Simulation summary

Q: What does r²SCAN give for Ga8Al (P-1)?
A: The mean atoms-in-molecules (AIM) basin volume for Ga is 18.6 Å3 and the mean atoms-in-molecules (AIM) basin volume for Al is 14.6 Å3.

Q: What does r²SCAN give for Co2Pd (P-3m1)?
A: The relative change in magnetic moment per unit volumetric strain, (dM/M)/(dV/V) is 0.38 and the hydrostatic bulk modulus is 204 GPa.

Q: What does HSE give for MnSn3Br8 (R-3m)?
A: The max abs(m) in Mn atomic spheres is 4.58 Bohr magnetons.

Q: What does r²SCAN give for CuNi2Te4 (Fd-3m)?
A: The C11 is 106 GPa, the C12 is 58.9 GPa and the C44 is 29.3 GPa.

Task: estimate the r²SCAN result for Ca4MgPd5 (P4/mmm).
Answer: unscreened Drude plasma energy 4.92 eV, minimum principal-axis bare plasma energy ħω_p,min 4.60 eV, ħω of the lowest plasmon 9.45 eV, LSPR quality factor −ε′/ε″ (λ = 633 nm) 1.4, absorptance averaged over the solar spectrum in the opaque limit 29 % and fraction of daylight transmitted by a 10-nm-thick film 48 %

Task: estimate the r²SCAN result for Sc4IrPd2Ag (R-3m).
Answer: plasma energy ħω_p 4.74 eV, RMS Fermi velocity 5.55 ×10⁵ m/s, electrical resistivity times electron MFP 12.9 ×10⁻¹⁶ Ω m², minimum plasma energy ħω_p 4.61 eV, largest principal value of ω_p 4.80 eV and product of bulk resistivity and mean free path (ρ_0λ) along the optimal axis 12.6 ×10⁻¹⁶ Ω m²

Q: What does r²SCAN+rVV10 give for SrCaSn2As2 (P4mm)?
A: The interband contribution to ε_2 at 0.5 eV is 3.3, the interband contribution to ε_2 at 0.75 eV is 2.5, the interband contribution to ε_2 at 1 eV is 3.9, the interband contribution to ε_2 at 1.25 eV is 11, the interband contribution to ε_2 at 1.5 eV is 7.7 and the interband contribution to ε_2 at 2 eV is 9.4.

Q: What does r²SCAN give for CrFeAs (F-43m)?
A: The volume-normalized absorption cross section of a small nanosphere in water (400–700 nm) is 12 μm²/μm³ and the volume-normalized absorption cross section of a small nanosphere in water (700–1350 nm) is 6.7 μm²/μm³.

Task: estimate the r²SCAN result for LaRhPdAu (Pmmm).
Answer: shear modulus 44.4 GPa, Young's modulus 119 GPa, Poisson ratio (ν) 0.34, mass density 12 g/cm³, hydrostatic bulk modulus 125 GPa and elastic anisotropy index Aᵁ 0.15

Task: estimate the r²SCAN result for K3Zn2F9 (P-3m1).
Answer: L* value 19, CIE a* 22, b* -5 and CIELAB chroma 23

Task: estimate the r²SCAN result for Sr2CeIrO6 (P21/c).
Answer: Ce 5d orbital occupancy per atom 1.6, occupied Ce 5d band center relative to the Fermi level -4.45 eV, Ce 4f orbital occupancy per atom 1.0, occupied Ce 4f band center relative to the Fermi level -2.58 eV, Ir 5d orbital occupancy per atom 6.6 and occupied Ir 5d band center relative to the Fermi level -3.71 eV

Task: estimate the r²SCAN+U result for Mn15SnO24 (R-3).
Answer: density of states at the Fermi energy including spin-orbit interaction 0.10 per eV per atom

Q: What does r²SCAN give for Sc4O4Se3 (Amm2)?
A: The electron effective mass m_e* along the a direction is 0.065 m_0, the effective electron mass in the b direction is 2.7 m_0 and the electron effective mass along c is 12 m_0.

Task: estimate the r²SCAN shifted to the HSE06 gap result for Fr2ThF6 (Immm).
Answer: long-wavelength limit of the optical refractive index n_∞ 1.53, electronic contribution to the dielectric constant 2.35, real refractive index (589 nm) 1.54, double refraction at long wavelengths 0.008, 589 nm birefringence 0.008 and Abbe coefficient 81

Q: What does HSE give for BiN2F3 (P21/m)?
A: The calculated E_g^dir is 6.39 eV, the calculated band gap with SOC is 5.59 eV and the calculated smallest same-k valence-to-conduction gap with SOC is 5.67 eV.

Q: What does r²SCAN give for Mn2Pd5Pt5 (C2/m)?
A: The maximum sphere-projected spin moment is 4.09 Bohr magnetons.

Q: What does r²SCAN give for CaFeSn3 (I4mm)?
A: The magnetic moment per atom is 0.36 μB/atom.

Task: estimate the r²SCAN+rVV10 result for Ti5P2Te4 (R-3m).
Answer: V_zz at the P nucleus 0.30 ×10²¹ V/m² and phosphorus electric field gradient (EFG) asymmetry parameter 0.00

Q: What does r²SCAN+U+rVV10 give for Cs3Mo2Cl9 (P63/mmc)?
A: The ΔH_f is -1.82 eV atom⁻¹.

Q: What does r²SCAN give for NdCoSi (P4/nmm)?
A: The volume is 19.0 Å^3/atom.

Q: What does r²SCAN give for La2Mg2Rh4B (I4/mmm)?
A: The worst-axis resistivity scaling figure of merit ρ_0 × λ is 16.6 ×10⁻¹⁶ Ω m².

Q: What does r²SCAN give for Y2Ni2Pt5Zn (P4/mbm)?
A: The plasma energy ħω_p is 2.92 eV, the RMS Fermi velocity is 3.10 ×10⁵ m/s, the electrical resistivity times electron MFP is 20.1 ×10⁻¹⁶ Ω m², the minimum plasma energy ħω_p is 2.87 eV, the largest principal value of ω_p is 3.03 eV and the product of bulk resistivity and mean free path (ρ_0λ) along the optimal axis is 18.6 ×10⁻¹⁶ Ω m².

Task: estimate the r²SCAN result for Ba2LaBiO6 (Fm-3m).
Answer: electron band mass 0.47 m_0

Q: What does r²SCAN give for Sc2CoSi2 (Pbam)?
A: The maximum sphere-projected spin moment is 0.72 Bohr magnetons and the min E(other magnetic orders) − min E(altermagnetic orders) is -12 meV per magnetic atom.